When the 193Ir Mössbauer parameters of Al9Ir3Sr2 in C2/c, monoclinic is calculated with r2SCAN, the mean IS (vs. metallic Ir) is 0.45 mm/s. We ran r2SCAN on the 193Ir Mössbauer parameters of Ir6TaTi5 in Immm, orthorhombic and found that its mean IS (vs. metallic Ir) is 1.20 mm/s. We ran r2SCAN on the 193Ir Mössbauer parameters of B16Ir19Mg10 in I-43m, cubic and found that its mean IS (vs. metallic Ir) is 0.37 mm/s. When the 193Ir Mössbauer parameters of Ir5Mo3 in Amm2, orthorhombic is calculated with r2SCAN, the mean IS (vs. metallic Ir) is 0.75 mm/s.